Simulation summary

At the DFT-HSE06 level, a Ge dangling bond (backed by three Ge) near the interface of GeO2 on Ge(001) (0.9 Å into the Ge from interface 1, total charge 0, reaction: Ge• + HF → Ge-F + H) (remark: one path at one site in one model; a route with other bond changes is lower; the climb out of an intermediate well exceeds this barrier; more than one step, with one saddle converged; not checked against measurements) shows an activation energy of the reverse reaction of 0.03 eV.
According to r2SCAN + transition-state theory, interstitial H in amorphous In-Hf oxide (In:Hf = 5:1) (155-atom sample no. 6) (remark: a learned potential made the glass; the activation energy is too high, to judge by measurements on In-Ga-Zn oxides) has a log₁₀(D / cm² s⁻¹) in charge state +1 at 100 °C of -21.0, a log₁₀(D / cm² s⁻¹) in charge state +1 at 200 °C of -16.5, a log₁₀(D / cm² s⁻¹) in charge state +1 at 300 °C of -13.6 and a log₁₀(D / cm² s⁻¹) in charge state +1 at 400 °C of -11.6.
According to r2SCAN on r2SCAN+rVV10 geometries, a Si atom (bonded to 2 H and 2 I, and to N of the surface) of intact adsorbed SiH2I2 on clean, distorted cubic TaN(100) surface (coverage 0.65 per nm²) (remark: the thin slab distorts; the surface is metastable, as it has a lower form; at best metastable, as a reacted form is lower) has a ground-state Bader charge of Si of 2.51 e, a Bader charge on core-ionised Si, counting the hole's positive charge of 1.62 e and an adsorbate's uptake of Bader electrons in response to core ionisation (overstates the charge transfer) of 0.93.
At the ωB97M-V//r2SCAN+rVV10 level, Hf(NEtMe)4 adsorbed on bare β-Si3N4(0001) (coverage 0.67 per nm², intact) (remark: not checked against measurements; partly dissociated, with a bond stretched by over 18%; the surface is metastable, as it has a lower form) shows an adsorption energy, defined as E(adsorbate/surface) − E(surface) − E(free adsorbate) of -8.82 eV.
According to DFT-HSE06, Kᵢ–C_{O} in α-quartz silicon dioxide (space group P3₂21) (charge +1, spin 1, about C1 symmetry, nucleus: Si with 3 O at 1.59 to 1.63 Å and 1 C at 1.82 Å, 1.82 Å from the atom with the most spin) has a Voronoi spin population of the atom of 0.035 electrons, a s-orbital spin population in the atom's PAW sphere of -0.007 electrons, a net p-electron spin within the atom's projector augmented-wave sphere of -0.006 electrons and a d-projected spin magnetization within the atom's PAW sphere of 0.016 electrons.
At the harmonic transition-state theory on RPBE//rev-vdW-DF2 level, the reaction AlH3(N(CH3)3)* → AlH3* + N(CH3)3* on Al/Ir-terminated IrAl(110) precovered with 2.9 CH2CHCH2 per nm² (1.02 nm² cell) (remark: a bond is so stretched that an adsorbate may be little more than its pieces; the barrier may be far too high, as the path may not begin at the reactant's lowest pose; only an estimate, as no saddle converged; may be too fast, as any rise to the separated fragments isn't counted) shows a log10 k_fwd (s⁻¹) at 200 °C of 12.7, a log10 k_fwd (s⁻¹) at 300 °C of 12.9 and a log10 k_fwd (s⁻¹) at 400 °C of 13.0.
According to PBEsol on HSE06 geometries, a Ge dangling bond (backed by two Ge and one O) with P in place of the Ge (charge 0; 0.6 Å into the Ge from the interface; nearest its centre are P at 0.0 Å, O at 1.6 Å and Ge at 2.4 Å) in a stack of SiO₂ on (001)-oriented Ge (remark: atoms' shifts narrowly missed their lab check; one small model of the interface) has a change in initial-state Ge 2p binding energy caused by the defect at one atom 3.7 Å from its centre of -0.01 eV, a change in initial-state O 1s binding energy caused by the defect at one atom 3.8 Å from its centre of 0.02 eV, a change in initial-state O 1s binding energy caused by the defect at one atom 3.9 Å from its centre of 0.24 eV, a defect-induced ΔEB(Ge 2p) (initial state, one atom 4.0 Å from the defect center, lower of 2 distinct values there) of -0.02 eV, an initial-state ΔBE(Ge 2p) due to the defect (single atom, higher ΔBE of 2 site types 4.0 Å from defect center) of 0.04 eV and an initial-state contribution to the defect-induced Ge 2p binding-energy shift ΔEB, averaged over 2 atoms at a distance of 4.1 Å from the defect center of 0.01 eV.
At the DFT-r2SCAN level, defect complex of N_O and H near the interface of amorphous Al₂O₃ on amorphous InGa₃Zn₂O₈ (6.3 Å into the amorphous InGa3Zn2O8 from interface 1) (remark: one site in one model; includes a wider rearrangement of the stack; an unsure charge correction; not checked against measurements) shows an energy released on binding a free H atom, with the defect in charge state +3 both before and after of 1.89 eV and a dissociation energy for release of a free H atom, EF = E_CBM of a-InGa₃Zn₂O₈ of 3.12 eV.